DFT results

With r2SCAN+rVV10, we obtain for Rb2Sn3Cl8 (space group C2/m) a b-axis hole effective mass of 2.5 m_0 and a hole mass 9° off the ab-plane normal of 17 m_0.